## MnRhP (space group Pnma), (001) surface, 10.5 Å film
DFT-PBEsol results
magnetic moment: 1.07 μB/atom

## rhombohedral KRhF₆ (11-20) (space group R-3m, #166), 7.5 Å thick film
TASK results
magnetic moment: 0.25 μB/atom

## tetragonal Pd₅Ni (101) (space group P4/mmm, #123), 5.3 Å thick film
WC results
magnetic moment: 0.35 μB/atom

## tetragonal Sc₅CoGa₄ (space group P4/mmm, #123)
DFT-HSE06 results
magnetic moment: 0.08 μB/atom

## tetragonal Ta₂MnRu₃ (space group P4/mmm, #123)
MS-PBEl results
magnetic moment: 0.75 μB/atom

## orthorhombic Fe₅PtPdNi₃ (010) (space group Amm2, #38), 3.6 Å thick film
SOGGA results
magnetic moment: 1.79 μB/atom

## EuFCl (space group P4/nmm), (100) surface, 4.0 Å film
HSEsol results
magnetic moment: 2.33 μB/atom

## tetragonal GdCr₂Si₂ (space group I4/mmm, #139)
DFT-PBEsol results
magnetic moment: 1.59 μB/atom

## Ba3MnSb2O6 (space group P-3m1), (10-10) surface, 15.0 Å film
DFT-r2SCAN results
remark: doubtful: this method may have relaxed the cell to another structure than the given one
magnetic moment: 0.37 μB/atom

## tetragonal RhCo (110) (space group I4₁/amd, #141), 10.2 Å thick film
DFT-PBEsol results
magnetic moment: 1.04 μB/atom

## tetragonal MoNi₈ (100) (space group I4/mmm, #139), 3.7 Å thick film
HISS results
magnetic moment: 0.74 μB/atom

## tetragonal ZrMoO₄ (110) (space group I4₁/amd, #141), 8.8 Å thick film
DFT (LDA) results
remark: doubtful
magnetic moment: 0.20 μB/atom

## tetragonal CaFe₂Si₂ (101) (space group I4/mmm, #139), 3.6 Å thick film
DFT-HSE06 results
magnetic moment: 0.80 μB/atom

## tetragonal Mg₂TiAu₃ (101) (space group P4/mmm, #123), 6.0 Å thick film
TM results
magnetic moment: 0.16 μB/atom

## rhombohedral YCo₂Zn (11-20) (space group R3m, #160), 4.0 Å thick film
DFT-r2SCAN results
magnetic moment: 0.59 μB/atom

## tetragonal DyAgCu₄ (space group I-4m2, #119)
DFT-PBEsol results
magnetic moment: 0.81 μB/atom
measured: DyAgCu4 (AuBe5 type, F-43m): saturation moment per atom 1.47 μB (polycrystal, 4.2 K, extrapolated to infinite field, Faraday magnetization)